Computed values

Ni2CoVSi5 [Imm2] by PET-OMat-S (machine-learned potential) → formation energy per atom -0.40 eV atom⁻¹
zircon (ZrSiO4), Cd dopant on a Si site, 1 in every 6 substituted by B3PW91 → theoretical maximum gap around the Fermi energy 3.088 eV, theoretical HOMO-LUMO gap 2.541 eV, total spin moment m_s of the cell 2 μB, largest local magnetic moment (spin contribution) 0.496 μB [experiment: undoped ZrSiO4 (body-centred tetragonal, I41/amd): band gap = 6.5 eV (approximate experimental value)]